transition-state theory on r²SCAN+rVV10 predicts that the reaction O-H* + Hf(NMe2)4 → O-Hf(NMe2)3* + HNMe2 (Hf(NMe2)4 = tetrakis(dimethylamido)hafnium) at a full inhibitor layer of (dimethylamino)trimethylsilane (bound by SiMe3(NMe2) + H* → SiC3H9* + C2H7N; 2.7 per nm²) on amorphous MoO3 with 4.1 OH per nm² (a model of molybdenum's native oxide) (1.46 nm² cell, gas at 10 Pa) (remark: not checked against measurements; a surface atom is drawn up, over an unknown barrier; may be too low, as electrons probably enter the slab's coarsely sampled conduction band; one patch of a glass that a learned potential made; with estimated vibrations) has an Arrhenius desorption energy E_des of the gaseous product, T = 250 °C of 0.71 eV, a log10 of the pre-exponential factor for product desorption in s⁻¹ at 250 °C of 18.8 and a log10 of the rate coefficient for desorption of the gaseous product in s⁻¹ at 250 °C of 11.9. transition-state theory on rev-vdW-DF2//r²SCAN+rVV10 predicts that the reaction Ru(tmm)(CO)3 → Ru(tmm)(CO)2* + CO (Ru(tmm)(CO)3 = tricarbonyl(trimethylenemethane)ruthenium) on amorphous SiO2 with 4.1 Si-CH3 groups/nm² (1.45 nm² periodic slab, gas held at 10 Pa) (remark: not checked against measurements; may include the release of crowding strain; one patch of a glass that a learned potential made; the slab may have a lower form) has an Arrhenius desorption energy E_des of the gaseous product, T = 250 °C of 0.12 eV and a log10 of the rate coefficient for desorption of the gaseous product in s⁻¹ at 250 °C of 12.4. transition-state theory on rev-vdW-DF2//r²SCAN+rVV10 predicts that the reaction Mo(cht)(CO)3 → Mo(cht)(CO)2* + CO (Mo(cht)(CO)3 = tricarbonyl(cycloheptatriene)molybdenum) on AlN(0001) with a mixed 3:1 NH2:NH3 termination, one group on every top Al atom (1.00 nm² periodic slab, gas held at 10 Pa) (remark: not checked against measurements; the polar slab has an unscreened field) has an Arrhenius desorption energy E_des of the gaseous product, T = 250 °C of 0.10 eV and a log10 of the rate coefficient for desorption of the gaseous product in s⁻¹ at 250 °C of 12.7. transition-state theory on rev-vdW-DF2//r²SCAN+rVV10 predicts that the reaction O-H* + Ru(EtCp)2 → O-Ru(EtCp)* + EtCpH (Ru(EtCp)2 = bis(ethylcyclopentadienyl)ruthenium) at a full inhibitor layer of aniline (bound by aniline + OH* → C6H6N* + H2O; 3.9 per nm²), less one molecule per cell, on amorphous Ta2O5 with 4.7 OH per nm² (1.27 nm² cell, gas at 10 Pa) (remark: not checked against measurements; one patch of a glass that a learned potential made; the slab has a lower form; with estimated vibrations) has an Arrhenius desorption energy E_des of the gaseous product, T = 250 °C of 1.59 eV and a log10 of the rate coefficient for desorption of the gaseous product in s⁻¹ at 250 °C of 4.4. transition-state theory on r²SCAN+rVV10 gives the reaction [C2H3O2]* + Ru(tmm)(CO)3 → [C2H3O2]Ru(tmm)(CO)2* + CO (Ru(tmm)(CO)3 = tricarbonyl(trimethylenemethane)ruthenium) at a full inhibitor layer of acetic acid (bound by AcOH + OH* → C2H3O2* + H2O; 6.7 per nm²) on non-crystalline HfO2 with 6.7 surface OH groups per square nanometer (1.19 nm² periodic slab, gas held at 10 Pa) (remark: not checked against measurements; one patch of a glass that a learned potential made; with estimated vibrations) an Arrhenius desorption energy E_des of the gaseous product, T = 250 °C of 0.20 eV, a log10 of the pre-exponential factor for product desorption in s⁻¹ at 250 °C of 13.9 and a log10 of the rate coefficient for desorption of the gaseous product in s⁻¹ at 250 °C of 11.9. transition-state theory on HSE06-D3(BJ)//r²SCAN+rVV10 gives the reaction C2H5S* + H* → EtSH at a full inhibitor layer of ethanethiol (bound by EtSH + OH* → C2H5S* + H2O; 4.5 per nm²) on non-crystalline Al2O3 with 7.2 surface OH groups per square nanometer (simulation cell cross-section 1.11 nm²) (remark: r2SCAN+rVV10 missed its lab check on layers' densities and losses; one patch of a glass that a learned potential made; the slab has a lower form; with estimated vibrations) an Arrhenius desorption energy E_des of the gaseous product, T = 250 °C of 1.04 eV and a log10 of the rate coefficient for desorption of the gaseous product in s⁻¹ at 250 °C of 7.3. transition-state theory on optB88-vdW//r²SCAN+rVV10 predicts that the reaction N-H* + BCl3 → N-BCl2* + HCl on amorphous Si3N4 film surface with NH2 and NH site densities of 4.3 and 4.3 nm⁻², respectively (1.16 nm² periodic slab, gas held at 10 Pa) (remark: not checked against measurements; its edge-sharing tetrahedra may be unusually reactive; one patch of a glass that a learned potential made; the adsorbed by-product has given its proton to another atom; the slab has a lower form) has an Arrhenius desorption energy E_des of the gaseous product, T = 250 °C of 0.72 eV and a log10 of the rate coefficient for desorption of the gaseous product in s⁻¹ at 250 °C of 9.3. transition-state theory on r²SCAN+rVV10 gives the reaction O-H* + Si(nPr)(OMe)3 → O-Si(nPr)(OMe)2* + MeOH (Si(nPr)(OMe)3 = trimethoxy(propyl)silane) on hydroxylated monoclinic ZrO2(-111), with 4.5 bridging OH per nm² (1.33 nm² cell, gas at 10 Pa) (remark: not checked against measurements) an Arrhenius desorption energy E_des of the gaseous product, T = 250 °C of 0.81 eV, a log10 of the pre-exponential factor for product desorption in s⁻¹ at 250 °C of 16.7 and a log10 of the rate coefficient for desorption of the gaseous product in s⁻¹ at 250 °C of 8.9. transition-state theory on r²SCAN+rVV10 predicts that the reaction O-H* + MoOCl4 → O-MoOCl3* + HCl on 4H-SiC(0001) slab with every top-layer silicon atom terminated by one OH group (0.98 nm² periodic slab, gas held at 10 Pa) (remark: not checked against measurements; on the hexagonally stacked one of this polytype's two terraces) has an Arrhenius desorption energy E_des of the gaseous product, T = 250 °C of 0.23 eV, a log10 of the pre-exponential factor for product desorption in s⁻¹ at 250 °C of 14.8 and a log10 of the rate coefficient for desorption of the gaseous product in s⁻¹ at 250 °C of 12.6. transition-state theory on r²SCAN+rVV10 gives the reaction [C6H6N]* + SiH2I2 → I* + [C6H6N]SiH2I at a full inhibitor layer of aniline (bound by aniline → C6H6N* + ½ H2; 5.4 per nm²), less one molecule per cell, on clean copper (111) surface (1.48 nm² periodic slab, gas held at 10 Pa) (remark: not checked against measurements; with estimated vibrations) an Arrhenius desorption energy E_des of the gaseous product, T = 400 °C of 0.48 eV, a log10 of the pre-exponential factor for product desorption in s⁻¹ at 400 °C of 16.6 and a log10 of the rate coefficient for desorption of the gaseous product in s⁻¹ at 400 °C of 12.9. transition-state theory on r²SCAN+rVV10 predicts that the reaction C4H9S* + H2 → BuSH + H* at a full inhibitor layer of butanethiol (bound by BuSH → C4H9S* + ½ H2; 5.6 per nm²) on clean TiN(100) (1.78 nm² periodic slab, gas held at 10 Pa) (remark: this method missed its lab check on layers' densities and losses; with estimated vibrations) has an Arrhenius desorption energy E_des of the gaseous product, T = 250 °C of 0.81 eV, a log10 of the pre-exponential factor for product desorption in s⁻¹ at 250 °C of 18.9 and a log10 of the rate coefficient for desorption of the gaseous product in s⁻¹ at 250 °C of 11.1. transition-state theory on r²SCAN+rVV10 predicts that the reaction C3H7O* → C3H6O + H* at a full inhibitor layer of isopropanol (bound by iPrOH → C3H7O* + ½ H2; 3.8 per nm²) on clean ruthenium (0001) surface (simulation cell cross-section 1.57 nm²) (remark: this method missed its lab check on layers' densities and losses) has an Arrhenius desorption energy E_des of the gaseous product, T = 250 °C of 0.84 eV, a log10 of the pre-exponential factor for product desorption in s⁻¹ at 250 °C of 17.3 and a log10 of the rate coefficient for desorption of the gaseous product in s⁻¹ at 250 °C of 9.3. transition-state theory on HSE06-D3(BJ)//r²SCAN+rVV10 gives the reaction [C2H5O]* + Ru(tmm)(CO)3 → [C2H5O]Ru(tmm)(CO)2* + CO (Ru(tmm)(CO)3 = tricarbonyl(trimethylenemethane)ruthenium) at a full inhibitor layer of ethanol (bound by EtOH + OH* → C2H5O* + H2O; 4.1 per nm²), less one molecule per cell, on amorphous TiO2 with 4.1 OH per nm² (1.46 nm² cell, gas at 10 Pa) (remark: not checked against measurements; one patch of a glass that a learned potential made; with estimated vibrations) an Arrhenius desorption energy E_des of the gaseous product, T = 250 °C of 0.20 eV and a log10 of the rate coefficient for desorption of the gaseous product in s⁻¹ at 250 °C of 12.4. transition-state theory on r²SCAN+rVV10 gives the reaction O-H* + TiCl4 → O-TiCl3* + HCl on OH-covered Cu2O(100) (5.6 bridging OH per nm²), a model for native Cu oxide (1.43 nm² periodic slab, gas held at 10 Pa) (remark: not checked against measurements; other bonds change too; with estimated vibrations) an Arrhenius desorption energy E_des of the gaseous product, T = 250 °C of 0.63 eV, a log10 of the pre-exponential factor for product desorption in s⁻¹ at 250 °C of 15.6 and a log10 of the rate coefficient for desorption of the gaseous product in s⁻¹ at 250 °C of 9.5. transition-state theory on optB88-vdW//r²SCAN+rVV10 gives the reaction O-H* + HfI4 → O-HfI3* + HI on amorphous WO3 slab with a surface OH density of 4.1 per nm², modeling the native oxide on tungsten (1.46 nm² periodic slab, gas held at 10 Pa) (remark: not checked against measurements; one patch of a glass that a learned potential made) an Arrhenius desorption energy E_des of the gaseous product, T = 250 °C of 0.36 eV and a log10 of the rate coefficient for desorption of the gaseous product in s⁻¹ at 250 °C of 11.1.